Computed values

NbOI2-structured monolayer NbOBr2, at +4% strain along the metal-oxygen chain axis with the other axis held, relaxed from a polar start; GGA-PBEsol (remark: not checked against measurements); 2D stress along the metal-oxygen chain axis (positive if tensile): 2.93 N/m; 2D stress along the halogen-bridged axis (positive if tensile): 0.23 N/m
an NbOI2-type monolayer of NbOI2, at +2% strain along the metal-oxygen chain axis with the other axis held, relaxed from a polar start; DFT-LDA (remark: not checked against measurements); 2D stress along the metal-oxygen chain axis (positive if tensile): 2.61 N/m; 2D stress along the halogen-bridged axis (positive if tensile): 0.11 N/m
NbOI2-structured monolayer NbOCl2, with +2% biaxial strain applied, after relaxing an initially polar structure; r²SCAN+rVV10 (remark: not checked against measurements); 2D stress along the metal-oxygen chain axis (positive if tensile): 2.08 N/m; 2D stress along the halogen-bridged axis (positive if tensile): 1.53 N/m